* Nb2AlC MAX phase, bismuth dopant on a niobium site (Bi_Nb), substituted fraction x = 1/16: DFT (r2SCAN) near-Fermi-level density of states (DOS, window half-width ≈ 0.4 eV) 0.380 states/eV per atom
* orthorhombic InGaS2Se (Cmc21): rVV10 CBM effective mass 0.13 m0
* tetragonal CaZnGa3 (I-4m2): DFT (r2SCAN) near-Fermi-level density of states (DOS, window half-width ≈ 0.4 eV) 0.205 states/eV per atom
* Pt3S4 (Pm-3n): SevenNet-l3i5 (machine-learned potential) c11 77.22 GPa, c12 162.6 GPa, c44 17.48 GPa, highest phonon frequency at q = 0 for the cell used in the calculation 445.9 cm-1
* MgSc2Au (P4/mmm), Ag substituting for Mg, 1 in 8: DFT (r2SCAN) a-axis lattice constant 4.788 Å, length of lattice vector c 3.539 Å, average distance from the dopant site to its 14 nearest neighbors 3.180 Å, ΔV/V (per-atom volumes) -0.317 %
* orthorhombic MoCS (Cmc21): DFT (LDA) (remark: doubtful: it includes the strain energy of another functional's geometry) formation energy 0.15 eV/atom
* Ca3RhIn3Ge2, (10-10) thin film, thickness ≈ 13 Å, indices referred to the ordered cell, Ba substituted for the outermost Ca: DFT-PBEsol near-Fermi-level density of states (DOS, window half-width ≈ 0.2 eV) 0.644 states/eV per atom
* tetragonal Sr2CuO2Cl2 (strontium copper oxychloride) (I4/mmm), sulfur dopant on a chlorine site (S_Cl), substituted fraction x = 1/10: PET-OMAD-S (machine-learned potential) ΔE_sub 2.20 eV
* triclinic Ti2NbMoSe8 (P1), sulfur dopant on a selenium site (S_Se) (site 1 of 4), substituted fraction x = 1/32: r2SCAN+D3(BJ) near-Fermi-level density of states (DOS, window half-width ≈ 0.4 eV) 0.460 states/eV per atom
* hexagonal Ta2IrAl3 (P63/mmc), neutral iridium on the aluminum site (Ir_Al), 36-atom simulation cell: DFT (r2SCAN) near-Fermi-level density of states (DOS, window half-width ≈ 0.4 eV) 0.529 states/eV per atom
* rhombohedral Sc4Si3GeO14 (R-3m): OFR2 median energy of optical excitations 8.725 eV
* tetragonal Sr2Ag4In3Al (P-4m2), neutral aluminum on the silver site (Al_Ag) (site 3 of 3), 30-atom simulation cell: optB88-vdW near-Fermi-level density of states (DOS, window half-width ≈ 0.4 eV) 0.490 states/eV per atom
* SrMoNiP2 (I-4m2), neutral P vacancy, 25-atom cell: TM near-Fermi-level density of states (DOS, window half-width ≈ 0.4 eV) 0.620 states/eV per atom
* monoclinic Au2Ag8In (C2/m), (001) facet, film 18.7 angstroms in thickness: HISS computed E_gap 0.00 eV
* hexagonal Hf4AuC2P (P-6m2), (11-20) facet, film 5.0 angstroms in thickness: DFT (r2SCAN) surface energy γ 2.32 J/m2
* BaFeSi3, (100) film, about 8 Å thick (on the ordered crystal's own axes): hybrid DFT (HSE06) net magnetization 0.49 μB per atom